Simulation summary

Calculations on SiHCl3 on clean CoSi2(111) with a Si-Co-Si trilayer termination (coverage 0.91 per nm², reacted: split into SiCl2 (on Co and Si), H (on Si) and Cl (on Co and Si), 1 Si-H and 1 Si-Cl bonds opened) with rev-vdW-DF2 (remark: not checked against measurements; other products may be lower) yield a reactive adsorption energy from the gas (negative if exothermic) of -1.12 eV. With DFT-HSE06, we obtain for N_S in free-standing monolayer 2H-WS2 under 2% biaxial compressive strain (remark: such sites, shapes and spins missed their lab check) a total spin magnetisation (q = -1) of 0.0 μ_B, a shortest N–W interatomic distance at charge -1 of 2.00 angstrom and a Bader (QTAIM) charge of the N atom, q = -1 of -1.30 e. Calculations on the reaction C6H6N* + H2O → aniline + OH* at a full inhibitor layer of aniline (bound by aniline → C6H6N* + ½ H2; 2.0 per nm²) on bare Co(0001) surface (1.47 nm² periodic slab model) with r2SCAN+rVV10 (remark: an unconfirmed saddle; the reference surface isn't in its lowest form; the saddle covers only part of the step; the top comes before the co-reactant splits) yield a H–N separation at the saddle point for the bond that forms of 1.77 angstrom, an O–H separation at the saddle point for the bond that breaks of 1.00 angstrom, a shorter of the two scissile nitrogen–cobalt bond distances at the transition state of 2.04 angstrom, a longer of the two scissile N–Co bond lengths in the TS geometry of 3.30 angstrom, a C-Co interatomic distance at the TS geometry (min. of 6 bonds broken in the reaction) of 2.08 angstrom and a longest carbon–cobalt distance in the transition state among the 6 such bonds broken in the reaction of 2.61 angstrom. With ωB97M-V//ωB97X-D3(BJ), we obtain for the removal of one hydrogen atom from a free CH2=NH molecule to leave H2CN (parent molecule: methanimine) (remark: not checked against measurements) a D_0 of 3.70 eV.